trigonal CN<sub>2</sub>Nb<sub>6</sub> (P312); BEEF-vdW; DOS within ~0.2 eV of E<sub>F</sub>: 0.349 states/eV per atom
dolomite-type C<sub>2</sub>MgO<sub>6</sub>Sr; PBEsol; arithmetic mean of the Voigt and Reuss shear moduli: 36.41 GPa; Hill Young's modulus E<sub>H</sub>: 95.76 GPa; single-crystal elastic constant C11: 187.2 GPa; single-crystal elastic constant C12: 67.66 GPa; single-crystal elastic constant C13: 56.87 GPa
tetragonal Ge<sub>3</sub>Mo<sub>2</sub> (I4/mmm); PBEsol; heat of formation: -0.1 eV per atom
cubic InMgRhTi (F-43m); GW (G₀W₀@r²SCAN); computed minimum direct band gap: 1.374 eV
CdZn5S3Se3 (P3m1); r²SCAN; lowest zone-centre optic mode frequency (negative when imaginary): 31.55 cm^-1; mean phonon thermal conductivity κ<sub>ph</sub> at a temperature of 300 K: 9.756 W/m·K; 300 K lattice thermal conductivity (LTC) transverse to the c axis: 11.17 W/m·K; isotropic average of the lattice thermal conductivity tensor at 300 K in the absence of isotopic disorder: 10.15 W/m·K
Li2LaLuTe4 (P2/m); r²SCAN; static dielectric constant κ: 24
orthorhombic ordered Hg<sub>0.25</sub>Cd<sub>0.75</sub>O (Pmmm), -1.5% uniaxial strain along [010]; r²SCAN+D3(BJ)+SOC; strain energy: 1.174 meV atom⁻¹; applied uniaxial stress (σ > 0 for tension): -1.941 GPa
cubic CoReRhSi (F-43m); PBEsol; magnetic moment per atom: 0.3 μB/atom